Simulation summary

According to learned potential, on a structure that it relaxed and DFT didn't, Ru₃Pt(0001) in R-3m, no. 166 has an adsorption energy of H by a learned potential, on a structure that it relaxed and DFT didn't of -0.17 eV. At the learned potential, on a structure that it relaxed and DFT didn't level, dimolybdenum nitride(001) in Cmcm, no. 63 (slab: large) shows an adsorption energy of H by a learned potential, on a structure that it relaxed and DFT didn't of -0.52 eV, an adsorption energy of N by a learned potential, on a structure that it relaxed and DFT didn't of -0.26 eV and an adsorption energy of H less that of N by a learned potential, on a structure that it relaxed and DFT didn't of -0.26 eV. At the learned potential, on a structure that it relaxed and DFT didn't level, Ir₃PtSn₄(010) in Pmn2₁, no. 31 (slab: large) shows an adsorption energy of H by a learned potential, on a structure that it relaxed and DFT didn't of -0.53 eV, an adsorption energy of S by a learned potential, on a structure that it relaxed and DFT didn't of -0.62 eV and an adsorption energy of H less that of S by a learned potential, on a structure that it relaxed and DFT didn't of 0.09 eV. At the learned potential, on a structure that it relaxed and DFT didn't level, Cu₂NiAl(110) in F-43m, no. 216 (slab: large) shows an adsorption energy of H by a learned potential, on a structure that it relaxed and DFT didn't of -0.45 eV, an adsorption energy of CH3 by a learned potential, on a structure that it relaxed and DFT didn't of 0.75 eV and an adsorption energy of H less that of CH3 by a learned potential, on a structure that it relaxed and DFT didn't of -1.20 eV. According to learned potential, on a structure that it relaxed and DFT didn't, Ti₂CuZnSi₂(120) in Pmn2₁, no. 31 (slab: large) has an adsorption energy of H by a learned potential, on a structure that it relaxed and DFT didn't of -0.17 eV. According to learned potential, on a structure that it relaxed and DFT didn't, Ag₂In₈As₇Te₃(010) in C2, no. 5 (slab: large) has an adsorption energy of H by a learned potential, on a structure that it relaxed and DFT didn't of -0.79 eV, an adsorption energy of Cl by a learned potential, on a structure that it relaxed and DFT didn't of -0.68 eV and an adsorption energy of H less that of Cl by a learned potential, on a structure that it relaxed and DFT didn't of -0.11 eV. According to learned potential, on a structure that it relaxed and DFT didn't, the (001) surface of HfZr2Ru2Pd2 in I4/mmm (slab: large) has an adsorption energy of H by a learned potential, on a structure that it relaxed and DFT didn't of -0.29 eV, an adsorption energy of OH by a learned potential, on a structure that it relaxed and DFT didn't of -0.56 eV and an adsorption energy of H less that of OH by a learned potential, on a structure that it relaxed and DFT didn't of 0.27 eV. At the learned potential, on a structure that it relaxed and DFT didn't level, TiTaC₂(10-14) in R-3m, no. 166 (slab: large) shows an adsorption energy of H by a learned potential, on a structure that it relaxed and DFT didn't of 0.11 eV, an adsorption energy of S by a learned potential, on a structure that it relaxed and DFT didn't of -0.85 eV and an adsorption energy of H less that of S by a learned potential, on a structure that it relaxed and DFT didn't of 0.97 eV. At the learned potential, on a structure that it relaxed and DFT didn't level, GeIr₄Te₇(10-11) in R3, no. 146 (slab: large) shows an adsorption energy of H by a learned potential, on a structure that it relaxed and DFT didn't of -0.89 eV, an adsorption energy of O by a learned potential, on a structure that it relaxed and DFT didn't of 1.41 eV and an adsorption energy of H less that of O by a learned potential, on a structure that it relaxed and DFT didn't of -2.30 eV. According to learned potential, on a structure that it relaxed and DFT didn't, TiVTe₂(10-11) in P-3m1, no. 164 (slab: large) has an adsorption energy of H by a learned potential, on a structure that it relaxed and DFT didn't of -0.33 eV. According to learned potential, on a structure that it relaxed and DFT didn't, the (001) surface of CaZr2ON2 in P4/nmm (slab: large) has an adsorption energy of H by a learned potential, on a structure that it relaxed and DFT didn't of -0.28 eV. According to learned potential, on a structure that it relaxed and DFT didn't, Ni₂CuP₂(010) in Cmcm, no. 63 (slab: large) has an adsorption energy of H by a learned potential, on a structure that it relaxed and DFT didn't of -0.41 eV, an adsorption energy of S by a learned potential, on a structure that it relaxed and DFT didn't of -0.33 eV and an adsorption energy of H less that of S by a learned potential, on a structure that it relaxed and DFT didn't of -0.08 eV.